According to r²SCAN+U, SrNiTi<sub>2</sub>O<sub>6</sub> (No. 146) has a ρ of 4.92 g/cc.
At the r²SCAN+D4 level, CON2S2 (P21/m) shows a ρ of 2.08 g/cc and an energy relative to competing phases of 385 meV/atom.
At the r²SCAN+rVV10 level, NaCuS (Cmcm) shows a ρ of 3.47 g/cc, an energy relative to competing phases of 76 meV/atom and an E<sub>coh</sub> of 3.51 eV atom⁻¹.
According to r2SCAN, Sm<sub>3</sub>CBi (No. 221) (spin-restricted) has a ρ of 8.73 g/cc and a total DOS at the Fermi energy of 0.572 per eV per atom.
According to r2SCAN, Sr2CaCd (P4mm) has a ρ of 3.29 g/cc and an E<sub>coh</sub> of 1.85 eV atom⁻¹.
At the r²SCAN+rVV10 level, Y5Pd2Bi (I4/mcm) shows a ρ of 6.93 g/cc, an energy relative to competing phases of 1 meV/atom, an E<sub>coh</sub> of 4.90 eV atom⁻¹ and a total DOS at the Fermi energy of 0.69 per eV per atom.
According to PBE, Ni2FeGa (Fm-3m) has a ρ of 8.44 g/cc, an energy relative to competing phases of 55 meV/atom, an E<sub>coh</sub> of 4.46 eV atom⁻¹ and a total DOS at the Fermi energy of 0.95 per eV per atom.
At the r²SCAN+rVV10 level, BaYCuCoO<sub>5</sub> (No. 99) shows a ρ of 6.37 g/cc, an energy relative to competing phases of 14 meV/atom and an E<sub>coh</sub> of 5.68 eV atom⁻¹.
At the PBE level, CrAuS₂ (R-3m) shows a ρ of 6.78 g/cc, an energy relative to competing phases of -20 meV/atom and an E<sub>coh</sub> of 3.85 eV atom⁻¹.
At the r2SCAN level, UPt<sub>2</sub>AlSi (No. 129) shows a ρ of 12.63 g/cc, an energy relative to competing phases of 20 meV/atom, an E<sub>coh</sub> of 5.99 eV atom⁻¹ and a total DOS at the Fermi energy of 0.86 per eV per atom.
According to r2SCAN, ordered Na<sub>0.5</sub>Li<sub>0.5</sub>FeS<sub>2</sub> (No. 4) has a ρ of 2.61 g/cc and an E<sub>coh</sub> of 3.90 eV atom⁻¹.
According to r2SCAN, MgCrV2O6 (R3) has a ρ of 4.64 g/cc and an E<sub>coh</sub> of 5.81 eV atom⁻¹.
At the r2SCAN level, RbHg<sub>2</sub> (No. 74) shows a ρ of 7.76 g/cc, an E<sub>coh</sub> of 0.85 eV atom⁻¹ and a total DOS at the Fermi energy of 0.54 per eV per atom. Experimentally, it has a density of 8.06 g/cm³ (KHg2 type).
At the r²SCAN+U level, potassium tetrafluorozincate (No. 121) shows a ρ of 2.20 g/cc.
At the PBE level, NbPtGe (No. 62) shows a ρ of 12.25 g/cc, an energy relative to competing phases of -3 meV/atom, an E<sub>coh</sub> of 5.96 eV atom⁻¹ and a total DOS at the Fermi energy of 0.61 per eV per atom.
According to r²SCAN+rVV10, TlAgHg<sub>3</sub>S<sub>4</sub> (No. 5) has a ρ of 7.81 g/cc, an energy relative to competing phases of 80 meV/atom and an E<sub>coh</sub> of 2.41 eV atom⁻¹.